Crystal, Space group, Case, Theory, Remark, Result
monoclinic Ba₂BiTaO₆, -, "Ge replacing Ta, 1/4 substitution", N12, -, maximum atom-resolved spin moment 0.046 μB
Sb₆Se₄Te₅, "P1̄, no. 2", "neutral H at an interstitial site, 30-atom host supercell, chemical potentials taken from the elemental phases", HSE06+D3(BJ), doubtful: it includes the strain energy of another functional's geometry, formation energy 0.9 eV
Sc₅Si₂As, "Fmmm, no. 69", "neutral vacancy on the As sublattice, 32 atoms per supercell", HSE06, -, electronic density of states near the Fermi level (within about 0.4 eV) 0.755 states/eV per atom
CuAl2-type Ta₂Ni, "I4/mcm, no. 140", "Li replacing Ni, 25% Li doping", r2SCAN, -, lattice parameter a 6.221 Å; unit-cell edge length c 4.812 Å; mean distance between the dopant and its 10 nearest neighbours 2.606 Å; change in average atomic volume 0.432 %
BeAg₂SiSe₄, "I4̄, no. 82", -, LAK, -, cell volume per atom 23 Å³ per atom
V₃W₅, "Im3̄m, no. 229", "Ti replacing W (next to 6 V and 2 W), 1/20 substitution", PET-OMAD-S (machine-learned potential), -, substitution energy E_sub 0.1 eV
ordered Al₁.₂₅Ga₀.₇₅GeO₅, "P1, no. 1", -, MACE-MPA-0 (machine-learned potential), -, ΔE_f -2.4 eV atom⁻¹
FeSeS, "P2₁3, no. 198", "(001)-oriented surface, d_slab = 13.8 Å", LDA, doubtful: it includes the strain energy of another functional's geometry, surface energy γ 1.4 J m-2
germanium(II) iodide (GeI₂), "R3̄m, no. 166", "atomically thin sheet, 3 monolayers", rVV10, -, CBM effective mass 0.22 m0
tellurium (Te), "Pm3̄m, no. 221", -, LDA, -, electronic density of states near the Fermi level (within about 0.2 eV) 0.567 states/eV per atom; mean magnitude of the group velocity on the Fermi surface 15.60 10⁵ m/s
LiCu₂Si, "Fm3̄m, no. 225", "(110)-oriented surface, d_slab = 4.0 Å", HSE12s, doubtful: it includes the strain energy of another functional's geometry, surface energy γ 0.9 J m-2
LuAgTe₂, "P4̄2₁m, no. 113", "(100)-oriented surface, d_slab = 13.7 Å", HSE06, -, electron affinity 4.3 eV
Cd₄Zn₃S₄Se₃, "R3m, no. 160", "neutral interstitial Zn, 42-atom host supercell, chemical potentials taken from the elemental phases", LDA, doubtful: it includes the strain energy of another functional's geometry, formation energy 2.2 eV
ordered Mg₀.₃₇₅Cd₀.₆₂₅Se, "Pm, no. 6", "As replacing Se (site 6 of 6), 1/16 substitution", PBEsol, -, net magnetic moment of the simulation cell (spin only) 0.999 μB; maximum atom-resolved spin moment 0.255 μB
NbWMo₂Se₈, "Cm, no. 8", -, SOGGA, -, electronic density of states near the Fermi level (within about 0.4 eV) 0.339 states/eV per atom
YNiZn3, P21/m, "(100) surface, 12.1 Å film", vdW-DF, -, electronic density of states near the Fermi level (within about 0.2 eV) 0.624 states/eV per atom